First-principles data

| Crystal | Symmetry | System | Theory | Remark | Result |
|---|---|---|---|---|---|
| MoO2Cl2 adsorbed on bare IrO2(110) | - | coverage 0.83 per nm², reacted: split into MoO2Cl (on Ir and O) and Cl (on Ir), 1 Mo-Cl bond opened | r2SCAN+rVV10 | this method missed its lab check; the thin slab distorts; other products may be lower | reactive adsorption energy from the gas (negative if exothermic) -3.97 eV |
| isolated W adatom on the single-layer Cu0.75W0.25/Cu(111) surface alloy | - | - | PBEsol | the same calculation in r2SCAN+rVV10 missed its lab check on metal adatoms; the adatom is metastable, as it's lower once it enters or rearranges the surface; the adatom is partly embedded, or the surface buckles under it; the added element's arrangement is assumed | energy change on adsorbing an isolated atom on the surface (negative if bound) -6.317 eV |
| amorphous In-Ga-Zn-O (In:Ga:Zn = 3:1:1) | - | O atom (neighbours Zn at 1.88 Å (which has 4 O), Zn at 1.97 Å (4 O), In at 2.09 Å (5 O)), undefected host, quenched structure no. 6, broadening width 1 eV, energies corrected to reproduce the experimental peak in ZnO | r2SCAN with half a core hole | such values missed their lab check; a learned potential made the glass | X-ray absorption onset E_onset at the O K edge (0.25 Mb criterion) 530.72 eV; E_centroid (O K-edge XAS, 528–548 eV) 538.51 eV; X-ray absorption peak energy Ep (O K edge, 1st of 4 peaks) 533.2 eV; O K-edge NEXAFS peak energy (2nd peak out of 4) 537.1 eV; O K-edge XAS peak energy E_peak (3rd of 4) 538.5 eV; location of the 4th of 4 maxima in the O K-edge absorption cross-section 540.2 eV |
| gaseous Ru(C6H6) | - | name: (benzene)ruthenium | G0W0@ωB97X-D3(BJ)//ωB97X-D3(BJ) | not checked against measurements | ionisation energy of occupied level 1, counted from the highest, degenerate levels grouped 6.3 eV; ionisation energy of occupied level 2, counted from the highest, degenerate levels grouped 6.7 eV; ionisation energy of occupied level 3, counted from the highest, degenerate levels grouped 6.7 eV; ionisation energy of occupied level 4, counted from the highest, degenerate levels grouped 7.5 eV; ionisation energy of occupied level 5, counted from the highest, degenerate levels grouped 7.6 eV; ionisation energy of occupied level 6, counted from the highest, degenerate levels grouped 10.2 eV |
| Zr | P6_3/mmc | vacancy-mediated migration of Ga, substitutional on the Zr site, paired with V_Zr | optB86b-vdW on r2SCAN geometries | not checked against measurements | migration barrier within the (001) plane 0.89 eV; upper bound on the migration barrier for three-dimensional diffusion 0.98 eV; maximum saddle-point energy of the dopant-moving jumps, with the lowest dopant–vacancy pair as zero 0.89 eV; solute–vacancy binding energy (positive = attractive) 0.04 eV |
| SiH3CH3/CoSi2(111) (Si-terminated) with 3.4 EtCp/nm² preadsorbed | - | surface cell area 1.49 nm² | optB88-vdW//rev-vdW-DF2 | the same calculation in rev-vdW-DF2 missed its lab check on clean surfaces; the layer has a lower arrangement that the search missed | energy of adsorption (negative = exothermic) -0.43 eV |
| MgO | Fm-3m | substitutional Tc impurity at the Mg site (TcMg), charge +3, spin 1, about D4h symmetry, nucleus: Mg with 6 O at 2.03 to 2.18 Å, 3.06 Å from the atom with the most spin, mean of 8 alike | HSE06 | the isotropic part lacks core polarization | isotropic part of the ²⁵Mg hyperfine tensor -1.03 MHz; axial component b of the ²⁵Mg hyperfine tensor (A∥ = A_iso + 2b) -0.21 MHz |
| gaseous Mo(CO)2(NO) | - | name: dicarbonyl(nitrosyl)molybdenum | G0W0@ωB97X-D3(BJ)//ωB97X-D3(BJ) | not checked against measurements | ionisation energy of occupied level 13, counted from the highest, degenerate levels grouped 20.8 eV; ionisation energy of occupied level 14, counted from the highest, degenerate levels grouped 21.4 eV; ionisation energy of occupied level 15, counted from the highest, degenerate levels grouped 33.9 eV; ionisation energy of occupied level 16, counted from the highest, degenerate levels grouped 34.8 eV |
| t-phase ZrO2 (space group P42/nmc) | - | coherent with the (101) plane of the polar phase at +1% biaxial strain, in its own most stable orientation | HSE06 on r2SCAN+rVV10 geometries | not checked against measurements | top of the occupied states relative to that of the polar orthorhombic Pca2_1 film, anion-aligned -0.22 eV; conduction-band-minimum shift from the polar Pca21 film's value, anion-aligned -0.07 eV |
| GaAl7N8 | Cm | Re on Ga's site, an ordered alloy | HSE06 | spin-orbit coupling matters here, and is left out; less sure for a partly filled d or f shell; the host's gap may be too narrow | E(0/−) - E_VBM 4.23 eV; E_CBM - E(0/−) 1.00 eV |
| alpha-quartz SiO2 | P3_221 | Hf–O complex (Hf_Si–O_i), most favourable atomic arrangement for each defect charge | HSE06 | the supercell may bias an open shell's anisotropy; depends on the cell's size; not checked against measurements | Fermi level above EV at which the stable charge state changes between -1 and -2, for a hydrostatic volume change of -1.5% 4.274 eV; Fermi level above EV at which the stable charge state changes between -1 and -2, for a hydrostatic volume change of +1.5% 4.173 eV; (-1/-2) charge transition level above the VBM at -2% biaxial strain in the (001) plane 4.486 eV; (-1/-2) charge transition level above the VBM at +2% biaxial strain in the (001) plane 3.924 eV; defect level E(-1/-2) − Ev in the most stable orientation, uniaxially stressed along [100] to -1% strain 4.315 eV; defect level E(-1/-2) − Ev in the most stable orientation, uniaxially stressed along [100] to +1% strain 4.147 eV |
| OsAl | Pm-3m | vacancy-mediated migration of Y, at an Os lattice site with a paired Os vacancy, rich limits bounded by the pure elements or by spontaneously forming vacancies, no competing compounds included | RPBE on r2SCAN geometries | the same calculation in r2SCAN missed its lab check; an upper bound; diffusion in real samples may be far faster | activation energy for diffusion including vacancy formation in the osmium-rich limit 3.69 eV; activation energy for diffusion including vacancy formation in the aluminum-rich limit 2.96 eV |
| GaAs:Hf (F-43m, N_Hf = 3.4×10²⁰ cm⁻³, 1.56% of Ga sites) | - | periodic dopants in the neutral charge state, lattice vectors of the r2SCAN-relaxed undoped host, spin-orbit effects omitted | TASK on r2SCAN geometries | not checked against measurements | doping-induced valence band edge shift (aligned at the host cores) -0.047 eV; Bloch spectral weight of the VB edge 97 %; proportion of the VBM wavefunction residing on Hf 1.1 %; VBM spin splitting (minority − majority) 0.006 eV; doping-induced conduction band edge shift (aligned at the host cores) 0.019 eV; unfolded spectral weight of the conduction band minimum 96 % |
| indium gallium oxide (amorphous, 1 In per 5 Ga) | - | O atom (bonded to 1 In and 3 Ga at 1.86 to 2.40 Å), quenched, defect-free, sample ID 7 | r2SCAN with semicore states | such values missed their lab check; a learned potential made the glass; the sign means little, as η is near 1 | ¹⁷O quadrupole coupling constant (C_Q) 2.55 MHz |
| amorphous In-Ga-Zn-O (In:Ga:Zn = 10:1:1) | - | O atom (bonded to 2 In and 1 Ga; 3.22 Å from the defect) at an O vacancy with one H 2.5 Å away (charge -1; as H on metal; the missing O was bonded to 3 In and 1 Ga; the metals nearest to the vacant site are Ga at 1.6 Å, In at 2.1 Å, In at 2.2 Å, In at 2.4 Å and In at 3.6 Å) | r2SCAN | such values missed their lab check; a learned potential made the glass; the structure isn't a minimum in HSE06; metals trap two of the electrons, and in HSE06 such forms are almost never as stable as charge +1 | ¹⁷O quadrupole coupling constant (C_Q) 4.89 MHz; EFG tensor asymmetry 0.21 |
| HfZrO4 | Pc | N–Si complex (NO–SiHf), polar orthorhombic phase, alternating Hf/Zr (001) layers, charge state +2, S = 1/2, O site coordinated by 2 Hf and 2 Zr (average distance 2.19 Å), approximately C1 symmetry | DD-PBE0 on HSE06 geometries | - | spin population summed over all Hf atoms 0.00 electrons; spin population summed over all N atoms 0.68 electrons; spin population summed over all O atoms 0.32 electrons; spin population summed over all Si atoms 0.00 electrons; spin population summed over all Zr atoms 0.00 electrons |
| amorphous In-Ga-Zn-O (In:Ga:Zn = 2:3:1) | - | O atom (neighbours Ga at 1.86 Å (which has 4 O), In at 2.05 Å (5 O), Ga at 2.23 Å (5 O)), undefected host, quenched structure no. 6, broadening width 1 eV, energies corrected to reproduce the experimental peak in ZnO | LAK with a full core hole on r2SCAN geometries | not checked against measurements; a learned potential made the glass | O K-edge absorption cross section at the 1st of 4 peaks 1.04 Mb; peak absorption cross section at the oxygen K edge (2nd peak out of 4) 0.80 Mb; σ_abs at the 3rd of 4 O K-edge peaks 0.41 Mb; σ_abs at the 4th of 4 O K-edge maxima 0.37 Mb |
| amorphous Ga2O3 (a-Ga2O3) | - | O atom (bonded to 3 Ga; 3.90 Å from the defect) at interstitial H (charge -1; as a hydroxyl; nearest metals Ga at 2.3 Å, Ga at 2.5 Å, Ga at 2.7 Å, Ga at 2.8 Å and Ga at 3.0 Å) | r2SCAN | not checked against measurements; a learned potential made the glass; metals trap two of the electrons; includes a lasting rearrangement of the glass; without the cell's charged background, about 0.2 eV higher per unit of positive charge; with the core hole its sign may differ | O 1s binding energy shift in the initial-state approximation, relative to the O mean in the pristine film 0.78 eV; initial-state O 1s core-level shift (CLS) from the same atom's binding energy in the pristine structure 0.20 eV |
| added oxygen atom in amorphous Ta39Al14N47 | - | mean across simulation boxes, uncorrected for zero-point motion | RPBE on rescaled r2SCAN geometries | not checked against measurements; a most stable site has a host atom moved to another place, and a lower one may have been missed; the glass itself settled at a site, which makes this unsure; a learned potential made the glass | solution energy per atom at the most stable site relative to triplet O2 gas -3.98 eV |
| H adsorbed on clean GaAs(110), coverage 5.9 nm⁻² | - | 1.35 nm² surface cell | r2SCAN+rVV10 | this method missed its lab check on level shifts | vacuum-referenced VBM of the slab's upper half -5.03 eV; lowest unoccupied eigenvalue of the upper half of the slab, aligned to the vacuum level -3.57 eV |
| cubic BN | - | vacant B site (VB), μ_tot(q = 0) = 3 μB, μ_tot(q = -1) = 2 μB | r2SCAN | - | ΔQ in the one-dimensional configuration coordinate diagram (0/-1) 0.46 amu^½ Å; maximum displacement of any atom between the q = 0 and q = -1 geometries 0.05 Å |
| dimerized Si(100) slab (2×1 reconstruction, one terminal H per dimer atom) | - | band of the Hf-O stretch of O bonded to C and Hf (one mode per cell) at the reacting site after the step Si-H* + Hf(MeCp)2Me(OMe) → Si-Hf(MeCp)2(OMe)* + CH4, cell area 1.2 nm² | rev-vdW-DF2 | not checked against measurements; the product may have lower forms | out-of-plane IR intensity per cell 0.0 km/mol |
| (0001)-oriented β-Si3N4 with surface concentrations of 6.0 × 10¹⁴ NH2/cm² and 6.0 × 10¹⁴ NH/cm² | - | N atom (in C4H13N2Si; bonded to 2 H and Si) of the adsorbed product of the step N-SiH2(NEt2)* + NH2 → N-SiH(NH2)(NEt2)* + H (earlier: SiH2(NEt2)2 binds at N-H and loses NEt2 as HNEt2), surface concentration Γ = 0.67 nm⁻² | r2SCAN+rVV10 | the product may have lower forms | d_N-H 1.01 Å; d_N-Si 1.73 Å; height h above the top non-H atom of the adsorbate-free slab 2.3 Å |
| a Ge dangling bond (backed by three Ge) near the interface of GeO2 on Ge(001) | - | 1.5 Å into the Ge from interface 2, total charge 0, reaction: Ge-H + HF → Ge-F + H2 | r2SCAN | one path at one site in one model; the reactants have a lower arrangement; only H's modes are counted; not checked against measurements | zero-point energy correction to the forward activation energy, with hydrogen -0.107 eV; zero-point vibrational energy (ZPVE) correction to the forward barrier height, deuterium case -0.076 eV; zero-point vibrational energy correction to the reverse activation barrier, ordinary hydrogen (¹H) -0.011 eV; ZPE(transition state) − ZPE(final state) for deuterium -0.008 eV; change in reaction energy due to zero-point energy, for hydrogen -0.096 eV; zero-point energy correction to the reaction energy, with deuterium -0.068 eV |